Simulation summary

* Fe5Ge [P-3m1, #164]: revTPSS (remark: doubtful: it includes the strain energy of another functional's geometry) energy of formation -0.1 eV per atom
* MoTaCSe2 [P3m1, #156]: r2SCAN+rVV10 energy of formation -0.6 eV per atom
* SnGaV4C2 [P-6m2, #187]: DFT (LDA) energy of formation -0.5 eV per atom
* CaFeBiHfO6 [R3]: DFT (LDA) (remark: not the ground state; doubtful: it includes the strain energy of another functional's geometry) energy of formation -2.5 eV per atom
* PtSrSb2 [Cmmm, #65]: OFR2 energy of formation -0.8 eV per atom
* zircon-type LuAsO4: DFT-r2SCAN energy of formation -2.6 eV per atom
* AgPt2Mo [P4/mmm, #123]: DFT-r2SCAN energy of formation -0.2 eV per atom
* ZrClBr2 [Ama2, #40]: r2SCAN+D3(BJ) energy of formation -1.9 eV per atom
* Zn2Hg3CdSe6 [Cm, #8]: PET-OMAD-S (machine-learned potential) energy of formation -0.4 eV per atom
* Rb2CsCl3 [P-3m1, #164]: DFT-r2SCAN energy of formation -2.2 eV per atom
* AlB3N4 [P-4m2, #115]: DFT-HSE06 energy of formation -1.1 eV per atom
* ordered Cd0.5Hg0.5MnTe2 [P3m1, #156]: DFT-r2SCAN (remark: not the ground state) energy of formation -0.5 eV per atom
* SnGeO4 [Pmmm]: r2SCAN+D3(BJ)-ATM energy of formation -1.8 eV per atom
* Co3Ru3NbTa [P4mm, #99]: DFT-HSE06 energy of formation 0.0 eV per atom
* TiO2 [Pmmn]: DFT-PBEsol (remark: doubtful: two programs disagree under PBEsol) energy of formation -3.1 eV per atom [experiment: TiO2 (phase not stated): formation enthalpy = -912 kJ/mol (rhombic form)]
* Zn3Pd2Zr [P4mm, #99]: DFT-r2SCAN energy of formation -0.4 eV per atom
* Sr2AuCu [R3m]: DFT (LDA) (remark: doubtful: it includes the strain energy of another functional's geometry) energy of formation -0.4 eV per atom
* Cu3Y2Si [R-3m, #166]: DFT-HSE06 energy of formation -0.3 eV per atom
* Ag6Au2Te3Se [R3]: r2SCAN+D4 (remark: doubtful: it includes the strain energy of another functional's geometry) energy of formation -0.1 eV per atom
* SnTi3C [Pm-3m, #221]: optB88-vdW (remark: doubtful: it includes the strain energy of another functional's geometry) energy of formation -0.6 eV per atom
* ZnRh2Ba [R-3m, #166]: r2SCAN+D3(BJ) energy of formation -0.3 eV per atom
* InAl3P2Sb2 [R3m]: PET-OMAD-S (machine-learned potential) energy of formation -0.2 eV per atom
* In4AlGa2P7 [Imm2, #44]: DFT-HSE06 energy of formation -0.4 eV per atom
* Sc6Sn2O [Fm-3m]: DFT-r2SCAN energy of formation -1.1 eV per atom
* RbKAuSb [Ama2]: DFT-r2SCAN energy of formation -0.6 eV per atom
* Co2Ru3Ta [P-6m2, #187]: DFT-PBEsol energy of formation 0.2 eV per atom
* MoAgZn2 [P4/mmm]: DFT-HSE06 (remark: doubtful: it includes the strain energy of another functional's geometry) energy of formation 0.1 eV per atom
* HfPSe [Immm, #71]: DFT-r2SCAN energy of formation -1.2 eV per atom
* Nb2TaSi2C5 [P3m1, #156]: DFT (LDA) (remark: doubtful: it includes the strain energy of another functional's geometry) energy of formation 0.1 eV per atom
* Al7AuLa2 [P4mm, #99]: DFT-r2SCAN energy of formation -0.6 eV per atom
* NbZrSb [I4/mmm, #139]: DFT-r2SCAN energy of formation -0.6 eV per atom
* Ru2MnAs [Fm-3m, #225]: DFT-PBEsol energy of formation -0.1 eV per atom